{"compound": "KLaFe2O6", "space_group": "P4/mmm", "system": "neutral O vacancy (site 2 of 3), 40-atom cell, from the pure elements", "method": "r²SCAN", "defect formation energy [eV]": 1.51}
{"compound": "PtPdAuGa", "space_group": "P4mm, tetragonal", "method": "r²SCAN", "cell length a [Å]": 2.918, "cell parameter along the c axis [Å]": 7.213, "calculated density [g cm⁻³]": 15.36, "average nearest-neighbor distance [Å]": 2.665, "mean separation ⟨d⟩ between palladium and its 13 closest neighbors [Å]": 2.823}
{"compound": "(110)-oriented Ir2PdGa3 surface", "space_group": "P4/mmm, tetragonal", "system": "6.2 Å slab", "method": "r²SCAN", "average nearest-neighbor distance [Å]": 2.581, "separation of the film's two opposite outermost atomic planes [Å]": 4.583, "minimum atomic pair distance r_min [Å]": 2.527}
{"compound": "(11-20)-oriented Co3Ni2Ag surface", "space_group": "P-6m2, hexagonal", "system": "5.1 Å slab", "method": "HSE", "remark": "doubtful: the cells may be in different spin or electronic states, so their differences needn't come from the stated change", "DOS near EF (about ±0.2 eV) [states/eV per atom]": 0.151, "spin polarization ratio near the Fermi energy [%]": 27.66, "largest local magnetic moment (spin contribution) [μB]": 2.164}
{"compound": "Zn2In2S5", "space_group": "R3m, rhombohedral", "system": "ultrathin sheet, number of layers: 1", "method": "BEEF-vdW", "enthalpy of formation [eV per atom]": -0.61}
{"compound": "Mg2B", "space_group": "C2/m", "method": "LDA", "DOS near EF (about ±0.4 eV) [states/eV per atom]": 0.314}
{"compound": "BaZrN2", "system": "thin (100)-oriented layer, around 10 angstroms thick, outermost barium swapped out for lead", "method": "vdW-DF3-opt1", "ionization energy [eV]": 4.22}
{"compound": "TaCo6Al", "space_group": "P-6m2, hexagonal", "system": "neutral H interstitial defect, relative to the pure elements, supercell of 24 atoms", "method": "r²SCAN", "defect formation energy [eV]": -0.18}
{"compound": "AlGaSeSTe", "space_group": "Cc, monoclinic", "method": "GGA-PBEsol", "optical reflectance for 589 nm light [%]": 27.98, "589 nm refractive index": 3.242, "extinction coefficient at 589 nm": 0.115, "193 nm refractive index": 1.859, "extinction coefficient at 193 nm": 2.104}
{"compound": "Ga2SeS", "space_group": "Pmn2_1, orthorhombic", "system": "ultrathin sheet, 2-layer-thick film", "method": "HSE06+D3", "ionization energy [eV]": 6.24}
{"compound": "MgGa2SiN4", "space_group": "I-42m", "method": "N12", "calculated lowest direct band-gap energy E_dir [eV]": 3.161}
{"compound": "UPdIn", "space_group": "P-62m, hexagonal", "method": "MACE-MPA-0 (machine-learned potential)", "enthalpy of formation [eV per atom]": -0.21}
{"compound": "SrSe2", "space_group": "C2/c, monoclinic", "method": "r²SCAN", "cell length a [Å]": 9.640, "unit-cell edge length b [Å]": 4.755, "cell parameter along the c axis [Å]": 8.844}
{"compound": "Mg4Zr5", "space_group": "I4/mmm", "system": "(100) surface, 4.7 Å film", "method": "HSE", "workfunction [eV]": 3.40}
{"compound": "CaMn4Al8", "space_group": "Immm", "system": "neutral Al vacancy (12-fold site), 26-atom cell, from the pure elements", "method": "r²SCAN", "remark": "doubtful: the cells may be in different spin or electronic states, so their differences needn't come from the stated change", "defect formation energy [eV]": -0.11}
{"compound": "KAg3Cl5F", "space_group": "Amm2, orthorhombic", "method": "PET-MAD-S 1.6 (machine-learned potential)", "ω_max(Γ) of the simulation cell [1/cm]": 295.1}